formula; case; method; remark; result
Ga DB (As_2O back-bonded) near Al2O3/GaAs(001) with Ga termination; 0.8 Å into the GaAs from interface 1, the upper cation-terminated (001) face of GaAs against Al2O3, total charge 0, reaction: Ga• + HF → Ga-F + H; LC-ωPBE; "one path at one site in one model; the released atom ends up bonded, not free; an end point may not be fully relaxed; not checked against measurements"; "energy of the initial state relative to the neutral dangling bond alone and HF in the gas 0.04 eV; energy of the transition state relative to the neutral dangling bond alone and HF in the gas 0.15 eV; energy of the final state relative to the neutral dangling bond alone and HF in the gas -1.15 eV; reaction energy from separated reactants to separated products -0.04 eV"
trivalent carbon defect bonded to three silicon atoms near the interface of SiO2 on the polar faces of 4H-SiC; 0.8 Å into the 4H-SiC from interface 2, the C face, (000-1), of 4H-SiC against SiO2, total charge 0, reaction: C• + HF → C-F + H; r2SCAN; "one path at one site in one model; not checked against measurements"; "energy of the initial state relative to the neutral dangling bond alone and HF in the gas 0.07 eV; energy of the transition state relative to the neutral dangling bond alone and HF in the gas 2.78 eV; energy of the final state relative to the neutral dangling bond alone and HF in the gas 2.05 eV; reaction energy from separated reactants to separated products 2.11 eV"
Si dangling bond with two Si and one O back bonds near the interface of Si(001) with a HfO2/SiO2 stack; 0.6 Å into the Si from interface 1, the upper (001) face of Si against SiO2, total charge 0, reaction: Si• + HF → Si-F + H; LC-ωPBE; "one path at one site in one model; the molecule starts bonded to another atom; the released atom ends up bonded, not free; not checked against measurements"; energy of the initial state relative to the neutral dangling bond alone and HF in the gas -0.83 eV
dangling bond of N3≡Ga• type near the GaN(0001)/Al2SiO5 interface; 0.9 Å into the GaN from interface 1, the Ga face, (0001), of GaN against Al2SiO5, total charge 0, reaction: Ga• + HF → Ga-F + H; HSE06; "one path at one site in one model; not checked against measurements"; "energy of the initial state relative to the neutral dangling bond alone and HF in the gas 1.30 eV; energy of the transition state relative to the neutral dangling bond alone and HF in the gas 1.45 eV; energy of the final state relative to the neutral dangling bond alone and HF in the gas 0.87 eV; reaction energy from separated reactants to separated products 0.61 eV"
SiO2/Si(110) interface; Si dangling bond (backed by three Si, a centre of the Pb family) near the interface, 0.7 Å into the Si from interface 2, total charge 0, reaction: Si• + HF → Si-F + H; HSE06; "one path at one site in one model; the released atom ends up bonded, not free; an end point may not be fully relaxed; the path dips below its start; not checked against measurements"; energy of the initial state relative to the neutral dangling bond alone and HF in the gas 0.45 eV
a Si dangling bond (backed by three Si) near the interface of SiO2 on Si0.75Ge0.25(001) strained to Si; 0.8 Å into the Si0.75Ge0.25 from interface 2, total charge 0, reaction: Si• + HF → Si-F + H; HISS; "one path at one site in one model; the released atom ends up bonded, not free; not checked against measurements"; "energy of the initial state relative to the neutral dangling bond alone and HF in the gas 0.00 eV; energy of the transition state relative to the neutral dangling bond alone and HF in the gas 1.26 eV; reaction energy from separated reactants to separated products 0.34 eV"
near-interface As dangling bond back-bonded to one Al, one Ga and one In in Al2O3/As-terminated In0.5Ga0.5As(001); 1.1 Å into the In0.5Ga0.5As from interface 1, the upper As-terminated (001) face of In0.5Ga0.5As against Al2O3, total charge 0, reaction: among the atoms of As• + HF, a step that breaks F-H and forms As-H; LC-ωPBE; "one path at one site in one model; not checked against measurements"; "energy of the initial state relative to the neutral dangling bond alone and HF in the gas 0.09 eV; energy of the final state relative to the neutral dangling bond alone and HF in the gas -0.86 eV; reaction energy from separated reactants to separated products 0.84 eV"
a Si dangling bond (backed by two N and one O) near the interface of Si2N2O on Si(001); 3.5 Å into the amorphous Si2N2O from interface 1, total charge 0, reaction: Si• + HF → Si-F + H; r2SCAN; "one path at one site in one model; the released atom ends up bonded, not free; an end point may not be fully relaxed; not checked against measurements"; "energy of the initial state relative to the neutral dangling bond alone and HF in the gas -0.10 eV; energy of the transition state relative to the neutral dangling bond alone and HF in the gas 0.79 eV; energy of the final state relative to the neutral dangling bond alone and HF in the gas -0.75 eV; reaction energy from separated reactants to separated products -0.74 eV"